Calculated properties

α-aluminum oxide, (H$_{i}$–F$_{O}$) defect complex, charge 0, C1 symmetry / HSE06 at r2SCAN's lattice / H–Al separation averaged over 2 neighbours of the defect's hydrogen atom (80-site supercell, single-k-point sampling): 1.769 angstrom / length of the shortest F–Al bond at the defect center in a supercell of 80 lattice sites with single-k-point sampling: 1.765 angstrom